First-principles data

We ran DFT-r2SCAN on the cubic Ge3P4 (100) surface (No. 215) and found that its surface energy per unit area is 0.60 J m-2.
We ran DFT-r2SCAN on chalcopyrite Ga0.5Al0.5P and found that its V/N is 20.4 Å^3/atom.
When tetragonal Hf-Ir-In-Sn compound Hf2Ir4InSn (No. 123) is calculated with Meep, on r2SCAN, the photomask dense-line image contrast is 93.6 % and the best focus (BF) difference between two pitches on the photomask is 7.3 nm.
We ran r2SCAN+rVV10 on orthorhombic CsDySb2Te5 (No. 62) and found that its K_0 is 27 GPa.
When rhombohedral ZnGe2Se (No. 160) is calculated with r2SCAN+rVV10, the K_0 is 68 GPa.
We ran DFT-r2SCAN on hexagonal scandium tantalum rhenium carbide (Sc2TaReC4) (No. 194) and found that its formation energy from the elements is -0.62 eV/atom.
When rhombohedral ordered NiTe0.5S1.5 (No. 166) is calculated with r2SCAN+rVV10, the formation energy from the elements is -0.32 eV/atom.
When rhombohedral ScSiTe3 (No. 148) is calculated with r2SCAN+rVV10, the shear modulus G is 18 GPa and the tensile modulus is 43 GPa.
We ran DFT-r2SCAN on Sn(BF4)2 (I-4) and found that its peak separation of the ¹¹⁹Sn quadrupole doublet is 0.09 mm/s.
When tetragonal Zr-Ta-Nb-Sn compound ZrTaNb4Sn2 (No. 115) is calculated with DFT-r2SCAN, the crystallographic density D_x is 9.52 g/cc, the E_coh per atom is 5.92 eV/atom and the density of states at the Fermi energy is 1.496 per eV per atom.
We ran DFT-r2SCAN on the (01-13) surface of Sc3ZrTc8 (P3m1) and found that its surface energy per unit area is 2.46 J m-2.
When tetragonal magnesium copper silver antimonide (Mg4CuAg3Sb4) (No. 120) is calculated with r2SCAN+rVV10, the crystallographic density D_x is 6.27 g/cc, the E_compound − E_competing phases is 36 meV/atom and the E_coh per atom is 2.93 eV/atom.
We ran DFT-r2SCAN on tetragonal titanium ruthenium beryllium silicide (Ti2Ru4BeSi) (No. 141) and found that its formation energy from the elements is -0.69 eV/atom.
We ran DFT-HSE06 on rhombohedral NdAl(BO3)2 (No. 148) (remark: 4f levels left out) and found that its computed direct band gap is 6.97 eV.
We ran DFT-r2SCAN on rhombohedral In-Sn compound In4Sn3 (No. 166) and found that its V/N is 27.0 Å^3/atom.
We ran DFT-r2SCAN on Mn4Fe3Co8Al (Pm-3m) and found that its crystallographic density D_x is 8.02 g/cc, its E_compound − E_competing phases is 25 meV/atom, its E_coh per atom is 4.50 eV/atom and its density of states at the Fermi energy is 0.49 per eV per atom.